DFT results

Crystal; Symmetry; Case; Theory; Remark; Work function [eV]
RhSi; Pnma; (011) surface, outer planes as cut: Rh2/Si2/Si2/Rh2 at depths of 0.0/0.7/1.8/2.5 Å, axes: 5.6 × 3.1 × 6.4 Å; RPBE//rev-vdW-DF2; not checked against measurements; 4.2